Simulation summary

## orthorhombic Hf2TaNbGe2 (hafnium tantalum niobium germanide) [#71], shear strain of +1.5% between the [001] and [010] directions
hybrid DFT (HSE06) results
theoretical energy gap: 0.00 eV

## monoclinic Bi2Ge2O7 [#12], fixed Bi2Si2O7 cell
DFT (r2SCAN) results
theoretical energy gap: 2.42 eV

## tetragonal TiNbC (titanium niobium carbide) [#109], fixed TiVC cell
hybrid DFT (HSE06) results
theoretical energy gap: 0.00 eV

## trigonal In-Bi compound In4Bi [#164], uniaxial ε_[1-100] = +1.6%, ε⊥ = 0
hybrid DFT (HSE06) results
theoretical energy gap: 0.00 eV

## Al2N [R-3m]
rVV10 results
theoretical energy gap: 0.00 eV

## orthorhombic Ba2SrO3 (barium strontium oxide) [#63], external pressure of 4.5 GPa
DFT (PBEsol) results
theoretical energy gap: 2.52 eV

## orthorhombic Nb-Au-Pd compound NbAuPd [#67]
DFT (PBEsol) results
remark: doubtful: it relaxed to a cell whose proportions differ from the given one's by over 8%
theoretical energy gap: 0.00 eV

## Mg5AsP7 [Cm]
hybrid DFT (HSE06) results
theoretical energy gap: 1.03 eV